harmonic transition-state theory on RPBE//rev-vdW-DF2 predicts that the reaction AlH2(EtCp)* → AlH2* + (EtCp)* on Al-terminated RuAl(100) has a decadic logarithm of the forward rate coefficient in s⁻¹ at 200 °C of 4.3, a decadic logarithm of the forward rate coefficient in s⁻¹ at 300 °C of 5.8, a decadic logarithm of the forward rate coefficient in s⁻¹ at 400 °C of 6.8, a base-10 logarithm of the per-site reverse rate constant in s⁻¹ at 300 °C and unit coverages of 6.4 and a log10 of the reaction probability per incident gas molecule at 300 °C of -0.6.
harmonic transition-state theory on r²SCAN+rVV10//rev-vdW-DF2 gives the elementary step CH3N(CH)CH3* + O* → CH3N(C)CH3* + OH* on W(110) (remark: the same calculation in rev-vdW-DF2 missed its lab check on barriers) a log10(kf/s⁻¹) at 200 °C, per site at unit coverages of 0.7, a log10(kf/s⁻¹) at 300 °C, per site at unit coverages of 2.9, a log10(kf/s⁻¹) at 400 °C, per site at unit coverages of 4.5 and a base-10 logarithm of the per-site reverse rate constant in s⁻¹ at 300 °C and unit coverages of 8.9.
harmonic transition-state theory on r²SCAN+rVV10//rev-vdW-DF2 gives the surface reaction CH3CH_ads → CH3C_ads + H_ads on tetragonal MoSi2(110) terminated by both Mo and Si atoms (remark: the same calculation in rev-vdW-DF2 missed its lab check on barriers) a decadic logarithm of the forward rate coefficient in s⁻¹ at 200 °C of 12.1, a decadic logarithm of the forward rate coefficient in s⁻¹ at 300 °C of 12.3, a decadic logarithm of the forward rate coefficient in s⁻¹ at 400 °C of 12.5 and a base-10 logarithm of the per-site reverse rate constant in s⁻¹ at 300 °C and unit coverages of 6.4.
harmonic transition-state theory on RPBE//rev-vdW-DF2 predicts that decomposition of adsorbed Al(CH2CHCH2)Cl to adsorbed AlCl and adsorbed CH2CHCH2 on Al/Co-terminated CoAl(110) has a decadic logarithm of the forward rate coefficient in s⁻¹ at 200 °C of 10.9, a decadic logarithm of the forward rate coefficient in s⁻¹ at 300 °C of 11.2, a decadic logarithm of the forward rate coefficient in s⁻¹ at 400 °C of 11.4 and a base-10 logarithm of the per-site reverse rate constant in s⁻¹ at 300 °C and unit coverages of 8.0.
harmonic transition-state theory on r²SCAN+rVV10//rev-vdW-DF2 predicts that the reaction CH3OH* → CH3* + OH* on Co/Si-terminated CoSi(100) (remark: the same calculation in rev-vdW-DF2 missed its lab check on barriers; the energy of spin polarization is rev-vdW-DF2's; the slab's lower magnetic state isn't used) has a decadic logarithm of the forward rate coefficient in s⁻¹ at 200 °C of -2.2, a decadic logarithm of the forward rate coefficient in s⁻¹ at 300 °C of 0.6, a decadic logarithm of the forward rate coefficient in s⁻¹ at 400 °C of 2.6, a base-10 logarithm of the per-site reverse rate constant in s⁻¹ at 300 °C and unit coverages of -9.9 and a log10 of the reaction probability per incident gas molecule at 300 °C of -7.4.
harmonic transition-state theory on r²SCAN+rVV10//rev-vdW-DF2 predicts that the reaction chain-C6* → CCCCC* + C* on Si-terminated C54-TiSi2(111) (chain-C6: a chain of bare carbon atoms) (remark: the same calculation in rev-vdW-DF2 missed its lab check on barriers; the surface itself rearranges) has a decadic logarithm of the forward rate coefficient in s⁻¹ at 200 °C of -0.6, a decadic logarithm of the forward rate coefficient in s⁻¹ at 300 °C of 1.9, a decadic logarithm of the forward rate coefficient in s⁻¹ at 400 °C of 3.7 and a base-10 logarithm of the per-site reverse rate constant in s⁻¹ at 300 °C and unit coverages of -0.9.
harmonic transition-state theory on RPBE//rev-vdW-DF2 predicts that the dissociation of adsorbed CF3C(O)CC(CF3)O into adsorbed CF2C(O)CC(CF3)O and F on Cu(111) has a decadic logarithm of the forward rate coefficient in s⁻¹ at 200 °C of 1.2, a decadic logarithm of the forward rate coefficient in s⁻¹ at 300 °C of 3.3, a decadic logarithm of the forward rate coefficient in s⁻¹ at 400 °C of 4.8 and a base-10 logarithm of the per-site reverse rate constant in s⁻¹ at 300 °C and unit coverages of 10.4.
harmonic transition-state theory on r²SCAN+rVV10//rev-vdW-DF2 predicts that the reaction Ni(dmap)2* + H* → Ni(dmap)* + Hdmap* on Ni/Si-terminated NiSi(111) (Hdmap: 1-dimethylamino-2-propanol, dmap: 1-dimethylamino-2-propoxide) (remark: the same calculation in rev-vdW-DF2 missed its lab check on barriers; the saddle is only one stage's, and another may be higher; DFT didn't follow the whole path) has a log10(kf/s⁻¹) at 200 °C, per site at unit coverages of -1.6, a log10(kf/s⁻¹) at 300 °C, per site at unit coverages of 1.1, a log10(kf/s⁻¹) at 400 °C, per site at unit coverages of 2.9 and a base-10 logarithm of the per-site reverse rate constant in s⁻¹ at 300 °C and unit coverages of -13.4.